Calculated properties

ordered Mg0.5Zn0.5Se0.75Te0.25 (P3m1, no. 156) by DFT (PBEsol) → shear modulus (Hill average) 17.94 GPa, Young's modulus (Hill average) 48.15 GPa, elastic constant C11 75.42 GPa, elastic constant C12 38.56 GPa, elastic constant C13 33.55 GPa
La-Ru-Sn compound La3RuSn (Pm-3m, no. 221) by PET-OMAD-S (machine-learned potential) → shear modulus (Hill average) 15.15 GPa, Young's modulus (Hill average) 41.47 GPa, elastic constant C11 92.92 GPa, elastic constant C12 32.50 GPa, elastic constant C44 9.17 GPa, Poisson's ratio (Hill average) 0.369
Mn2FePd9 (P-3m1) by PET-OMat-S (machine-learned potential) → shear modulus (Hill average) 57.55 GPa, Young's modulus (Hill average) 153.0 GPa, elastic constant C11 246.7 GPa, elastic constant C12 109.8 GPa, elastic constant C13 91.26 GPa, elastic constant C33 265.5 GPa
Ti-Zn-Al compound TiZnAl (P63/mmc, no. 194) by DFT (PBEsol) → shear modulus (Hill average) 88.03 GPa, Young's modulus (Hill average) 211.8 GPa, elastic constant C11 238.6 GPa, elastic constant C12 71.92 GPa, elastic constant C13 61.86 GPa, elastic constant C33 205.5 GPa